Simulation summary

| Crystal | Space group | System | measured | Method | Net moment [μB per atom] |
|---|---|---|---|---|---|
| Co3AgCu2 | P3m1 | (11-20) surface, 6.4 Å film | - | r2SCAN | 1.0 |
| (100)-oriented Ni3Pt4Sn surface | I4/mmm, #139 | d_slab = 9.7 Å | - | AM05 | 0.2 |
| (11-20)-oriented CoF6Rh surface | R-3, #148 | d_slab = 5.0 Å | - | HSE06 | 0.5 |
| FeRh2Ge | I4/mmm | - | FeRh2Ge (L21 type, tetragonally distorted, I4/mmm): saturation moment per atom = 0.547 μB (77 K, in 3 kOe field, may be unsaturated) | LDA | 0.9 |
| (100)-oriented Ge2MnPdSr surface | I-4m2, #119 | d_slab = 8.5 Å | - | PBEsol | 0.6 |
| Ni2AuZn | - | (100) film, about 8 Å thick (on the ordered crystal's own axes), with Cu for the outermost Au | - | PBEsol | 0.0 |
| Fe7Ir | I4/mmm | (100) surface, 4.0 Å film | - | PBEsol | 2.4 |
| rock-salt TmAs | Fm-3m | - | - | r2SCAN | 0.9 |